## LaRh2Zn5 (Immm), (010) surface, 3.7 Å film
DFT-r2SCAN results
surface energy γ: 1.11 J m⁻²

## Pb$_3$Sn$_2$SeTe$_4$(100) slab (I4/mmm, No. 139), film thickness 8.9 Å
DFT-r2SCAN results
surface energy γ: 0.23 J m⁻²